## α-cristobalite SiO₂(101) surface with 2.4 OSi(CH3)3 and 2.4 OH groups per nm², C atom (in a molecule with no bond to the surface; bonded to 3 H and N; one of 4 alike) of intact adsorbed Mo(NtBu)2(NMe2)2, coverage 0.61 per nm²
PBEsol ΔSCF on r²SCAN+rVV10 geometries results
remark: not checked against measurements; one of several forms of this termination
shift in C 1s binding energy relative to C bonded to 3 H and N in the gas-phase Mo(NtBu)2(NMe2)2 molecule: -0.88 eV

## amorphous In-Ga-Zn oxide (In:Ga:Zn = 2:1:3), Zn atom (bonded to 4 O; 3.56 Å from the defect) at an O vacancy holding two H (charge 0; as two H on metals; the missing O was bonded to 1 Ga and 3 Zn; nearest metals Zn at 1.9 Å, Zn at 2.0 Å, Zn at 2.5 Å, Ga at 3.2 Å and Zn at 3.3 Å)
LAK on r²SCAN geometries results
remark: such values missed their lab check; a learned potential made the glass
C_Q(⁶⁷Zn): 19.4 MHz

## Br-doped cubic ZnS (F-43m) with 6.25% of the S sites substituted (1.6×10²¹ cm⁻³), periodic array of neutral dopants, at the undoped r2SCAN lattice, no spin-orbit coupling
r2SCAN meta-GGA results
remark: not checked against measurements; the Fermi level is uncertain; the sampled k-points may miss some valleys
Fermi level position above the CBM: 1.163 eV

## RuCl₄ + N₂H₄ → Ru(NH₂NH)Cl₃ + HCl (gas-phase protonolysis)
transition-state theory with Eckart tunneling on ωB97M-V//ωB97X-D3(BJ) results
remark: this method missed its lab check on rates; in ωB97M-V at 300 °C it's limited by collisions, so only an upper bound; a ground state's spin is unsure; needs a change of spin, so may be far slower; overstated, as the saddle lies below the reactants
log10 of the HPL rate coefficient (cm³ molecule⁻¹ s⁻¹) on the triplet PES at 100 °C: -9.4
log10 of the HPL rate coefficient (cm³ molecule⁻¹ s⁻¹) on the triplet PES at 200 °C: -9.3
log10 of the HPL rate coefficient (cm³ molecule⁻¹ s⁻¹) on the triplet PES at 300 °C: -9.4
log10 of the HPL rate coefficient (cm³ molecule⁻¹ s⁻¹) on the triplet PES at 400 °C: -9.5

## reaction Ir(C2H4)2(acac)* → Ir(C2H4)2* + acac* on Ir(211) precovered with 7.7 O per nm², 1.82 nm² cell, acac: acetylacetonate
harmonic transition-state theory on RPBE//rev-vdW-DF2 results
remark: the barrier may be too high, as the path starts above the reactants' lowest state; only an estimate, as no saddle converged; may be too fast, as any rise to the separated fragments isn't counted; the reactant is unbound in this method, so this means little
log10 k_f(200 °C) in s⁻¹: -16.2
log10 k_f(300 °C) in s⁻¹: -11.1
log10 k_f(400 °C) in s⁻¹: -7.5

## Ti₂₄W₃₆N₄₀ in the amorphous state, melt-quenched
GGA-PBEsol results
remark: its elements have begun to separate, so it may depend on the cell's size; a learned potential made the glass
electronic DOS N(ε_F) per atom: 0.45 states/(eV atom)

## gaseous BH(NHMe)2, name: bis(methylamino)borane
binary-encounter-Bethe (BEB) theory on G0W0 levels//ωB97X-D3(BJ) results
remark: not checked against measurements
electron kinetic energy at the ionisation cross-section peak (E_peak): 74 eV

## α-Si₃N₄, C substituting for Si (C(Si)), on the 6c site with 4 N neighbours at a mean 1.74 Å
HSE06 hybrid DFT results
remark: the host's gap may be too narrow
(+/0) thermodynamic transition level above the valence band edge: 0.30 eV
(+/0) thermodynamic transition level below the conduction band edge: 5.83 eV
(0/−) thermodynamic transition level above the valence band edge: 4.44 eV
(0/−) thermodynamic transition level below the conduction band edge: 1.69 eV
(−/2−) thermodynamic transition level above the valence band edge: 4.75 eV
(−/2−) thermodynamic transition level below the conduction band edge: 1.38 eV

## layered hexagonal phase of ZnO with lanthanum on 4.17% of the cation sites and a compensating cation-vacancy concentration of 2.08% of those sites, constrained to stay flat, stress-free, one quasi-random Zn45La2O48 cell
r2SCAN meta-GGA results
remark: not checked against measurements
ΔE vs. wurtzite (B4): 126.4 meV per formula unit

## hydroxylated monoclinic HfO2(-111), with 2.3 terminal OH and 2.3 bridging OH per nm², surface Hf atom (bonded to 6 O, and to Cl of the adsorbate; 1.9 Å below the adsorbate-free surface's top heavy atom; one of 2 alike) beside intact adsorbed PCl3, coverage 0.76 per nm²
r²SCAN+rVV10 results
remark: at best metastable, as a reacted form is lower
minimum Hf–O bond length: 1.99 Å
length of the longest hafnium–oxygen bond: 2.25 Å
Hf(surface)-Cl(adsorbate) bond distance: 2.94 Å

## missing oxygen atom with 2 added hydrogen atoms near the Si(001)/HfSiO₄ interface, 0.4 Å into the amorphous HfSiO4 from interface 1, the upper (001) face of Si against HfSiO4
HISS results
remark: one site in one model; one charge is only metastable; the passivant doesn't stay bonded at the defect; the same calculation in HSE06 missed its lab check
thermodynamic charge-state transition energy (+1/0) from the top of the silicon valence band: -0.15 eV

## gaseous SbF2Br, name: bromodifluoroantimony
binary-encounter-Bethe (BEB) theory on Hartree-Fock orbitals with an ωB97M-V threshold results
remark: this method missed its lab check
maximum total EI cross section: 8.83 Å²